DFT results

- Cl elimination from adsorbed cyclo[CH(SiCl)CHCHCHCH] to adsorbed cyclo[CH(Si)CHCHCHCH] plus adsorbed Cl on the Si-terminated Mo5Si3(110) surface: harmonic transition-state theory on RPBE//rev-vdW-DF2 base-10 logarithm of the forward reaction rate constant in s⁻¹ at 200 °C 1.7, base-10 logarithm of the forward reaction rate constant in s⁻¹ at 300 °C 3.6, base-10 logarithm of the forward reaction rate constant in s⁻¹ at 400 °C 4.9, 300 °C reverse rate constant per site at unit coverages, log10(k/s⁻¹) 2.8
- the reaction CH3CH2CH2CH* → CH3CH2CH2C* + H* on Co/Si-terminated CoSi2(110): harmonic transition-state theory on RPBE//rev-vdW-DF2 base-10 logarithm of the forward reaction rate constant in s⁻¹ at 200 °C 0.3, base-10 logarithm of the forward reaction rate constant in s⁻¹ at 300 °C 2.6, base-10 logarithm of the forward reaction rate constant in s⁻¹ at 400 °C 4.2, 300 °C reverse rate constant per site at unit coverages, log10(k/s⁻¹) 4.0
- *Hf(NH2)Br2 → *Hf(NH2)Br + *Br on the Hf/N-terminated HfN(100) facet: harmonic transition-state theory on r2SCAN+rVV10//rev-vdW-DF2 (remark: the same calculation in rev-vdW-DF2 missed its lab check on barriers) base-10 logarithm of the forward reaction rate constant in s⁻¹ at 200 °C 9.9, base-10 logarithm of the forward reaction rate constant in s⁻¹ at 300 °C 10.3, base-10 logarithm of the forward reaction rate constant in s⁻¹ at 400 °C 10.6, 300 °C reverse rate constant per site at unit coverages, log10(k/s⁻¹) 9.2
- reaction Ru(PhEt)(chd)* → Ru(PhEt)* + chd* on Ru(10-15) precovered with 5.9 O per nm², 1.69 nm² cell, PhEt: ethylbenzene, chd: 1,3-cyclohexadiene: harmonic transition-state theory on optB88-vdW//rev-vdW-DF2 (remark: the same calculation in rev-vdW-DF2 missed its lab check on clean surfaces' barriers; a bond is so stretched that an adsorbate may be little more than its pieces; the layer rearranges into a higher form than its reference, and a lower one may exist; the barrier may be far too high, as the path may not begin at the reactant's lowest pose; the search may have missed a lower arrangement of the layer; only an estimate, as no saddle converged; may be too fast, as any rise to the separated fragments isn't counted) base-10 logarithm of the forward reaction rate constant in s⁻¹ at 200 °C 8.3, base-10 logarithm of the forward reaction rate constant in s⁻¹ at 300 °C 9.4, base-10 logarithm of the forward reaction rate constant in s⁻¹ at 400 °C 10.2
- Ir(CH2CHCH2)(CO)3* dissociation into Ir(CO)3* and CH2CHCH2* on O-precovered Ir(211) (7.7 O/nm²), A = 1.82 nm²: harmonic transition-state theory on rev-vdW-DF2 (remark: this method missed its lab check on clean surfaces' barriers; an adsorbed state may be short-lived; it may split as it lands; the barrier may be too high, as the path starts above the reactants' lowest state; a lower path may have been missed; may be too fast, as any rise to the separated fragments isn't counted) base-10 logarithm of the forward reaction rate constant in s⁻¹ at 200 °C 2.8, base-10 logarithm of the forward reaction rate constant in s⁻¹ at 300 °C 4.5, base-10 logarithm of the forward reaction rate constant in s⁻¹ at 400 °C 5.7
- reaction Ru(acac)2(CO)2* → Ru(CH3C(O)CHC(CH2)O)(acac)(CO)2* + H* on Al/Ru-terminated RuAl(110), acac: acetylacetonate: harmonic transition-state theory on rev-vdW-DF2 (remark: this method missed its lab check on barriers) base-10 logarithm of the forward reaction rate constant in s⁻¹ at 200 °C 13.0, base-10 logarithm of the forward reaction rate constant in s⁻¹ at 300 °C 13.1, base-10 logarithm of the forward reaction rate constant in s⁻¹ at 400 °C 13.1, 300 °C reverse rate constant per site at unit coverages, log10(k/s⁻¹) 2.6, log10 of the reaction probability per incident gas molecule at 300 °C 0.0
- H transfer to the surface (Ni(CH2CHCH2)2* → Ni(CH2CHCH2)(CH2CHCH)* + H*) on the Si-terminated NiSi2(111) slab with a preadsorbed Cl layer of 7.8 atoms nm⁻², A = 1.15 nm²: harmonic transition-state theory on RPBE//rev-vdW-DF2 (remark: it may split as it lands; the surface itself rearranges; the layer rearranges into a higher form than its reference, and a lower one may exist; may be too fast, as any rise to the separated fragments isn't counted) base-10 logarithm of the forward reaction rate constant in s⁻¹ at 200 °C -21.5, base-10 logarithm of the forward reaction rate constant in s⁻¹ at 300 °C -15.6, base-10 logarithm of the forward reaction rate constant in s⁻¹ at 400 °C -11.5
- elementary step Ta(HF)(NH)(ad) → Ta(NH)(ad) + HF(ad) on ε-TaN(10-11) terminated by N atoms: harmonic transition-state theory on r2SCAN+rVV10//rev-vdW-DF2 (remark: the same calculation in rev-vdW-DF2 missed its lab check on barriers; freeing the products takes more than this barrier; a reactant or product has no intact minimum; further bonds break past the saddle) base-10 logarithm of the forward reaction rate constant in s⁻¹ at 200 °C 10.5, base-10 logarithm of the forward reaction rate constant in s⁻¹ at 300 °C 10.9, base-10 logarithm of the forward reaction rate constant in s⁻¹ at 400 °C 11.2
- reaction Al(C2H5)2(Cp)* → Al(C2H5)(Cp)* + C2H5* on Al/Cu-terminated θ-CuAl2(101): harmonic transition-state theory on r2SCAN+rVV10//rev-vdW-DF2 (remark: the same calculation in rev-vdW-DF2 missed its lab check on barriers) base-10 logarithm of the forward reaction rate constant in s⁻¹ at 200 °C 7.5, base-10 logarithm of the forward reaction rate constant in s⁻¹ at 300 °C 8.2, base-10 logarithm of the forward reaction rate constant in s⁻¹ at 400 °C 8.7, 300 °C reverse rate constant per site at unit coverages, log10(k/s⁻¹) 5.1, log10 of the reaction probability per incident gas molecule at 300 °C 0.0
- the reaction Ni(cyclo[C(CHCH3)CHCHCHCH])(EtCp)* → Ni(EtCp)* + cyclo[C(CHCH3)CHCHCHCH]* on Al-terminated Ni2Al3(10-11): harmonic transition-state theory on RPBE//rev-vdW-DF2 base-10 logarithm of the forward reaction rate constant in s⁻¹ at 200 °C 9.2, base-10 logarithm of the forward reaction rate constant in s⁻¹ at 300 °C 9.8, base-10 logarithm of the forward reaction rate constant in s⁻¹ at 400 °C 10.3, 300 °C reverse rate constant per site at unit coverages, log10(k/s⁻¹) 0.4
- the reaction Rh(CH2CHCHCH2)(Cp)* → Rh(CH2CHCHCH2)* + (Cp)* on Rh(211) precovered with 7.3 CO per nm², 1.78 nm² cell: harmonic transition-state theory on optB88-vdW//rev-vdW-DF2 (remark: the same calculation in rev-vdW-DF2 missed its lab check on clean surfaces' barriers; DFT didn't follow the whole path; may be too fast, as any rise to the separated fragments isn't counted) base-10 logarithm of the forward reaction rate constant in s⁻¹ at 200 °C -4.5, base-10 logarithm of the forward reaction rate constant in s⁻¹ at 300 °C -1.5, base-10 logarithm of the forward reaction rate constant in s⁻¹ at 400 °C 0.7, log10 of the reactive sticking probability at 300 °C, assuming no blocking by the layer 0.0
- (CH3)3CNH2* dissociation into CH3C(CH2)(CH3)NH2* + H* on the Mo(110) surface at an acac coverage of 2.3 nm⁻², 1.75 nm² cell, acac: acetylacetonate: harmonic transition-state theory on optB88-vdW//rev-vdW-DF2 (remark: the same calculation in rev-vdW-DF2 missed its lab check on clean surfaces' barriers; the layer has a lower arrangement that the search missed; may be too fast, as any rise to the separated fragments isn't counted) base-10 logarithm of the forward reaction rate constant in s⁻¹ at 200 °C 5.4, base-10 logarithm of the forward reaction rate constant in s⁻¹ at 300 °C 6.7, base-10 logarithm of the forward reaction rate constant in s⁻¹ at 400 °C 7.6